DFT results

According to r2SCAN+rVV10 with HSE06 band edges, copper on the zinc site in ordered Mg₀.₅Zn₀.₅Se in P4̄m2, tetragonal (an ordered alloy, with the pure elements as reservoirs) (remark: not checked against measurements) has an energy of defect formation with the Fermi level at the gap centre of 1.74 eV and an equilibrium charge state for a mid-gap Fermi level of -1 e.